Calculated properties

We ran r²SCAN shifted to the HSE06 gap on PuOF2 [C2/c] and found that its RI (long-wavelength limit) is 1.90, its high-frequency dielectric constant is 3.62, its 589 nm refractive index is 2.02, its long-wavelength birefringence is 0.361, its double refraction for 589 nm light is 0.498 and its Abbe's number is 7.4.
We ran r²SCAN on PdAu<sub>2</sub>Sn<sub>2</sub> [C2/c] and found that its electric field gradient (EFG) V<sub>zz</sub> at palladium nuclei is 3.50 ×10²¹ V/m², its Pd quadrupolar asymmetry parameter η<sub>Q</sub> is 0.55, its magnitude of e²qQ/h at the Pd site is 55.9 MHz, its highest zero-field quadrupole resonance frequency of the Pd nuclei is 15.9 MHz, its electric field gradient (EFG) V<sub>zz</sub> at tin nuclei is 9.41 ×10²¹ V/m² and its Sn quadrupolar asymmetry parameter η<sub>Q</sub> is 0.57.